formula, symmetry, case, method, result
Hf3VCo4, P4/mmm, "biaxial ε∥ = +2%, (001) plane", DFT-HSE06, theoretical E_gap 0.00 eV
Sc2W, I4/mmm, -, DFT-PBEsol, density of states N(E) averaged over approximately EF ± 0.2 eV 1.462 states/eV per atom; mean Fermi speed 3.115 10⁵ m/s
InBiS2, R-3m, +2.4% biaxial strain in the (0001) plane, DFT-r2SCAN, density of states N(E) averaged over approximately EF ± 0.2 eV 0.144 states/eV per atom; E(ε) − E(0) 10.37 meV/atom; ⟨σ∥⟩ (tension positive) 2.616 GPa
ordered FeAl1.5Ga0.5, C2, cell parameters taken from Ru2Al3Ga, DFT-r2SCAN, bulk modulus K 106 GPa